## CaZrIr2 intermetallic in No. 123, neutral antisite Zr on the Ir sublattice, supercell of 32 atoms
LDA results
density of states within about 0.4 eV of the Fermi energy: 0.530 states/eV per atom

## TaNbMoAl9 intermetallic in No. 8, neutral antisite Nb on the Al sublattice (next to 8 Al, 2 Mo and 2 Ta), supercell of 36 atoms
HSE06 results
density of states within about 0.4 eV of the Fermi energy: 0.202 states/eV per atom
spin polarization near EF: -1.28 %
net magnetic moment of the simulation cell (spin only): 0.953 μ_B
largest local magnetic moment (spin contribution): 0.401 μ_B

## Mn2Ni5Si (manganese nickel silicide) in No. 55, Mo at the Mn position, 1/8 substitution
BEEF-vdW results
density of states within about 0.4 eV of the Fermi energy: 0.675 states/eV per atom
spin polarization near EF: -16.39 %
net magnetic moment of the simulation cell (spin only): 35.28 μ_B
largest local magnetic moment (spin contribution): 3.503 μ_B

## La1 N1 Rh2 Si2 in No. 139, F at the N position, 1/5 substitution
r2SCAN results
density of states within about 0.4 eV of the Fermi energy: 0.332 states/eV per atom

## LiNb2O4 (lithium niobium oxide) in No. 58, neutral O vacancy (4-fold site), supercell of 28 atoms
r2SCAN results
density of states within about 0.4 eV of the Fermi energy: 0.473 states/eV per atom

## YPdAl5 intermetallic in No. 123, neutral H interstitial, supercell of 28 atoms
PBEsol results
density of states within about 0.4 eV of the Fermi energy: 0.288 states/eV per atom

## C3 N3 P2 Ti8 in No. 164, S at the P position, 25% S doping
LDA results
density of states within about 0.4 eV of the Fermi energy: 0.333 states/eV per atom

## Ca2Pd3AgAs4 (calcium palladium silver arsenide) in No. 115, Au at the Ag position, 1/4 substitution
HISS results
density of states within about 0.4 eV of the Fermi energy: 0.279 states/eV per atom

## B11 C1 Mo20 in No. 21
LDA results
density of states within about 0.4 eV of the Fermi energy: 0.533 states/eV per atom

## ordered Sc2S0.5Se2.5 in No. 12, P at the Se position (site 1 of 3), 1/15 substitution
HSE12s results
density of states within about 0.4 eV of the Fermi energy: 0.114 states/eV per atom

## orthorhombic ruthenium diboride
revTPSS results
density of states within about 0.4 eV of the Fermi energy: 0.242 states/eV per atom

## La3Bi2Te (lanthanum bismuth telluride) in No. 71, neutral H interstitial, supercell of 30 atoms
r2SCAN+SOC results
density of states within about 0.4 eV of the Fermi energy: 0.379 states/eV per atom

## Nb5Co in P4/mmm
LDA results
density of states within about 0.4 eV of the Fermi energy: 1.131 states/eV per atom

## L12 trinickel silicide
AM05 results
density of states within about 0.4 eV of the Fermi energy: 0.631 states/eV per atom

## Ta4Nb3 intermetallic in No. 166, neutral Nb vacancy (next to 1 Nb and 7 Ta), supercell of 28 atoms
PBEsol results
density of states within about 0.4 eV of the Fermi energy: 1.247 states/eV per atom

## IrAg2Zn5 intermetallic in No. 12, neutral N interstitial, supercell of 32 atoms
PBEsol results
density of states within about 0.4 eV of the Fermi energy: 0.281 states/eV per atom

## VNi6Si (vanadium nickel silicide) in No. 123, Pt at the Ni position (next to 8 Ni and 4 Si), 8.33% Pt doping
r2SCAN results
remark: doubtful: the average over energy may be far from the value at the Fermi level itself, and can even change the other way
density of states within about 0.4 eV of the Fermi energy: 0.799 states/eV per atom

## VNi14Ge in P4/mmm, neutral Ni vacancy (site 3 of 5), 32-atom cell
r2SCAN results
remark: doubtful: the average over energy may be far from the value at the Fermi level itself, and can even change the other way
density of states within about 0.4 eV of the Fermi energy: 1.003 states/eV per atom

## Ag4Cu intermetallic in No. 139, neutral antisite Ag on the Cu sublattice, supercell of 25 atoms
PBEsol results
density of states within about 0.4 eV of the Fermi energy: 0.252 states/eV per atom

## SrNiCu2 intermetallic in No. 160
SCAN+rVV10 results
density of states within about 0.4 eV of the Fermi energy: 0.498 states/eV per atom

## Hf2RhAl3 intermetallic in No. 166
PBEsol results
density of states within about 0.4 eV of the Fermi energy: 0.767 states/eV per atom
shear modulus (VRH average): 90.75 GPa
VRH Young's modulus: 226.6 GPa
elastic stiffness c11: 262.0 GPa
elastic stiffness c12: 82.48 GPa
elastic stiffness c13: 95.13 GPa

## L12 Fe3Ni in No. 221, neutral antisite Fe on the Ni sublattice, supercell of 32 atoms
PBEsol results
remark: doubtful
density of states within about 0.4 eV of the Fermi energy: 1.445 states/eV per atom
spin polarization near EF: 13.75 %
net magnetic moment of the simulation cell (spin only): 41.9 μ_B
largest local magnetic moment (spin contribution): 2.059 μ_B

## Y4Sb3S in Cmmm
HSE06 results
density of states within about 0.4 eV of the Fermi energy: 0.232 states/eV per atom

## TaFe4Zn intermetallic in No. 216, neutral Zn vacancy, supercell of 24 atoms
HSE06 results
density of states within about 0.4 eV of the Fermi energy: 0.528 states/eV per atom
spin polarization near EF: -40.78 %
net magnetic moment of the simulation cell (spin only): 35.77 μ_B
largest local magnetic moment (spin contribution): 2.825 μ_B

## LaZr2Ga2 intermetallic in No. 139
HSE06 results
density of states within about 0.4 eV of the Fermi energy: 0.908 states/eV per atom

## Hf1 S3 Sn1 Te1 in No. 8
r2SCAN+D3(BJ) results
density of states within about 0.4 eV of the Fermi energy: 0.076 states/eV per atom

## LiPdH (lithium palladium hydride) in No. 123
HISS results
density of states within about 0.4 eV of the Fermi energy: 0.109 states/eV per atom

## FePdNi6 intermetallic in No. 187, neutral Ni vacancy (site 1 of 2), supercell of 24 atoms
r2SCAN results
density of states within about 0.4 eV of the Fermi energy: 0.999 states/eV per atom
spin polarization near EF: -68.89 %
largest local magnetic moment (spin contribution): 3.194 μ_B

## Zr3Ti3GaSb2 in P-62m
rSCAN results
remark: doubtful: the cell isn't fully relaxed
density of states within about 0.4 eV of the Fermi energy: 0.516 states/eV per atom

## AuCu2Zn intermetallic in No. 25, Ag at the Zn position, 1/8 substitution
r2SCAN results
density of states within about 0.4 eV of the Fermi energy: 0.277 states/eV per atom

## S2 Sb1 Sc4 Te1 in No. 10
r2SCAN results
density of states within about 0.4 eV of the Fermi energy: 0.468 states/eV per atom
shear modulus (VRH average): 53.24 GPa
VRH Young's modulus: 131.8 GPa
Poisson's ratio (Voigt–Reuss–Hill average): 0.238
polycrystalline P-wave velocity: 5.671 km s⁻¹
aggregate shear-wave velocity VS: 3.324 km s⁻¹

## 6R-TaSe2 in R3m, Bi substituting for Se (site 1 of 4), 1 in 16
rev-vdW-DF2 results
remark: doubtful: the cells may differ in a second way, such as a distortion that only some of them made, so their differences needn't come from the stated change
density of states within about 0.4 eV of the Fermi energy: 0.551 states/eV per atom